Computed values

At the ωB97M-V//PBE0-D3(BJ) level, the gas-phase reaction AlMeCl2(PH3) → AlMeCl2 + PH3 (remark: this method missed its lab check) shows a Gibbs energy of reaction at 298 K and 1 bar of 13 kJ/mol, a Gibbs energy of reaction at 500 K and 1 bar of -17 kJ/mol and a Gibbs energy of reaction at 700 K and 1 bar of -46 kJ/mol.

According to LAK on r2SCAN geometries, a Zn atom (with a share of the trapped electrons; neighbours O at 1.96, 2.07 and 2.07 Å; nearest metal Zn at 2.75 Å; 1.81 Å from the defect) at an O vacancy with one H 3.3 Å away (charge -1; as H on metal; the missing O was bonded to 2 In and 2 Zn; the metals nearest to the vacant site are In at 1.6 Å, Zn at 1.8 Å, Zn at 2.0 Å, Zn at 2.3 Å and Zn at 3.6 Å) in amorphous In-Ga-Zn-O (In:Ga:Zn = 5:1:6) (remark: such values missed their lab check; a learned potential made the glass; it may ionize in a larger cell; metals trap two of the electrons, and in HSE06 such forms are almost never as stable as charge +1) has a quadrupole coupling C_Q of ⁶⁷Zn of -15.9 MHz and a field-gradient asymmetry η of 0.54.